Task: estimate the isotropic Eliashberg theory in PBEsol result for ScZr$_2$N$_3$ (#71).
Answer: superconducting transition temperature from isotropic Eliashberg theory 2.0 K